Simulation summary

Formula  System  Method  Remark  Transition-state energy relative to that on the clean surface, both referenced to the gas phase [eV]
reaction CO* → C* + O* on Mo(110) precovered with 2.3 acac per nm²  1.75 nm² cell, acac: acetylacetonate  rev-vdW-DF2  this method missed its lab check on clean surfaces' barriers; the layer has a lower arrangement that the search missed; the clean surface's cell may differ in width  -0.06
the reaction Ir(CH2CHCHCH2)(Cp)* → Ir(cyclo[CCHCHCHCH])(CH2CHCHCH2)* + H* on Ir(111) precovered with 5.6 NH per nm²  1.61 nm² cell  RPBE//rev-vdW-DF2  the layer has a lower arrangement that the search missed; counts from the reactant's rearranged layer; the top may be too high, as its layer is in a higher form than the reactant's; the search may have missed a lower arrangement of the layer; it binds differently on the clean surface  0.39
reaction Ru(Me-amd)2(CO)2* → Ru(CH3NC(CH3)NCH2)(Me-amd)(CO)2* + H* on Ru(10-15) precovered with 5.9 Al per nm²  1.69 nm² cell, Me-amd: N,N'-dimethylacetamidinate  RPBE//rev-vdW-DF2  it binds differently on the clean surface  0.75
reaction chd* → cyclo[CH2CHCHCHCHCH]* + H* on Rh(111) precovered with 1.9 (Cp) per nm²  1.57 nm² cell, chd: 1,3-cyclohexadiene  r2SCAN+rVV10//rev-vdW-DF2  the same calculation in rev-vdW-DF2 missed its lab check on clean surfaces' barriers; the slab's lower magnetic state isn't used; the clean surface's cell may differ in width; the clean surface's value is doubtful  0.30